First-principles data

compound  symmetry  case  theory  remark  result  experiment
AcHO₂  P2₁, No. 4  (100) surface plane, 4.2 Å thick film  DFT (PBEsol)  -  VBM depth below vacuum 4.58 eV  -
HgCd₅O₆  C2/m, No. 12  gallium substituting for cadmium (Ga_Cd) (site 2 of 3), substitution level 1/15  r2SCAN meta-GGA  -  energy of substitution -1.32 eV  -
PbSnSSe  P2/m  neutral Pb interstitial, 32-atom cell, from the pure elements  MACE-MPA-0 (machine-learned potential)  -  defect formation energy 1.85 eV  -
Al₆Y  P4/nbm, No. 125  neutral yttrium antisite on the aluminum site (Y_Al) (5-fold site), 28-atom host supercell, Al-rich regime  HSE06 hybrid DFT  doubtful: it includes the strain energy of another functional's geometry  defect formation energy 1.39 eV  -
Mo₂TaS₆  -  neutral molybdenum vacancy (V_Mo) (site 1 of 2) in a sheet, 27-atom supercell, referenced to the pure elements  DFT (PBEsol)  -  defect formation energy 6.75 eV  -
InTi₂N  R-3m, No. 166  (11-20) surface plane, 4.6 Å thick film  DFT-LDA  -  work function φ 3.60 eV  -
Al₃AuY₃Si₂  P31m, No. 157  neutral gold vacancy (V_Au), calculated in a cell of 54 atoms  HSE06 hybrid DFT  -  near-Fermi-level density of states (DOS, window half-width ≈ 0.4 eV) 0.338 states/eV per atom  -
NbRh3  Pm-3m  Sb substituting for Nb, 25% Sb  HSE06 hybrid DFT  -  near-Fermi-level density of states (DOS, window half-width ≈ 0.4 eV) 0.430 states/eV per atom  -
ordered Cs₀.₅Rb₀.₅BrF  Cmcm, No. 63  -  HSE06 hybrid DFT  -  Debye temperature from elastic wave velocities 140.1 K  -
CoRu₃Sc₂  R-3m, No. 166  nickel substituting for cobalt (Ni_Co), substitution level 1/4  PET-OMat-S (machine-learned potential)  -  energy of substitution -0.27 eV  -
SnPb₇S₈  P4/mmm, No. 123  -  DFT (PBEsol)  -  theoretical electronic gap between occupied and empty levels 0.000 eV  -
Sn₃Te₂S₂  P-1, No. 2  bismuth substituting for tellurium (Bi_Te), substitution level 1/10  r2SCAN+D3(BJ)  -  near-Fermi-level density of states (DOS, window half-width ≈ 0.4 eV) 0.336 states/eV per atom  -
AlZnAgSc  F-43m, No. 216  -  HSE06 hybrid DFT  doubtful: it includes the strain energy of another functional's geometry  E_f -0.33 eV per atom  -
Mo₂WSe₄Te₂  Cm, No. 8  2D sheet, layer count 2  rev-vdW-DF2  doubtful  electron band mass 0.61 m0  -
PbO₂  Pnma, No. 62  (100) surface plane, 8.1 Å thick film  r2SCAN meta-GGA  -  EA 6.98 eV  -
ordered Ba₀.₅Ca₀.₅Rh₃Ge₂  P6/mmm, No. 191  -  DFT (PBEsol)  -  mean atomic volume 17.3 Å^3/atom  -
CdAlSbTe  R3m  Zn substituting for Cd, 1 in 7  DFT (PBEsol)  -  energy of substitution -0.05 eV  -
ZrNiCuAl  P-6m2  Ti substituting for Zr (8-fold site), 1 in 8  r2SCAN+SOC  -  energy of substitution 0.44 eV  -
CdPb₂S₃  Immm, No. 71  (100) surface plane, 4.0 Å thick film  WC  -  VBM depth below vacuum 4.84 eV  -
Cu₄IrTa  F-43m, No. 216  -  DFT (PBEsol)  -  near-Fermi-level density of states (DOS, window half-width ≈ 0.4 eV) 0.371 states/eV per atom  -
BaAgAsTe3  P21/m  (110) surface, 7.8 Å film  TM  -  VBM depth below vacuum 4.18 eV  -
TiRhCuAl  F-43m  Zn substituting for Al, 1 in 8  OFR2  doubtful: it includes the strain energy of another functional's geometry  energy of substitution 0.90 eV  -
ZrTa4C5  I4/mmm  W substituting for Ta (site 2 of 2), 1 in 20  r2SCAN meta-GGA  -  energy of substitution 1.91 eV  -
TiSi₂O₆  Cc, No. 9  -  rigid-ion Morse (force field)  doubtful: it relaxed to a cell whose proportions differ from the given one's by over 8%  energy relative to the composition-weighted average of SiO₂ and TiO₂ in their C2/c forms 25.83 meV atom⁻¹  -
ZnMgSr  P4/nmm, No. 129  -  HSE06 hybrid DFT  doubtful: it includes the strain energy of another functional's geometry  E_f -0.15 eV per atom  -
ZrTeS₄  P2/m, No. 10  2D sheet, number of layers: 1  r2SCAN+rVV10  -  EA 4.77 eV  -
ordered TiS₁.₅Se₀.₅  Pm, No. 6  -  rev-vdW-DF2  -  near-Fermi-level density of states (DOS, window half-width ≈ 0.4 eV) 0.283 states/eV per atom  -
YGe₂  Fddd, No. 70  -  MACE-MPA-0 (machine-learned potential)  -  mean atomic volume 21.9 Å^3/atom  -
Cu2SO5  C2/m  -  vdW-DF-C09  doubtful: it includes the strain energy of another functional's geometry  E_f -0.99 eV per atom  formation enthalpy = -223.8 kcal/mol, or -1.213 eV/atom (single crystal, 298 K)
MgZrRhZn  F-43m  neutral Rh-on-Zr antisite, 32-atom cell  DFT (PBEsol)  -  near-Fermi-level density of states (DOS, window half-width ≈ 0.4 eV) 0.573 states/eV per atom  -
WPt4Cu3  I4/mmm  -  HSE06 hybrid DFT  -  near-Fermi-level density of states (DOS, window half-width ≈ 0.2 eV) 0.303 states/eV per atom  -
Mo₄NbTa₂Ti  R-3m, No. 166  (11-20) surface plane, 6.8 Å thick film  r2SCAN meta-GGA  -  surface energy γ 2.75 J m-2  -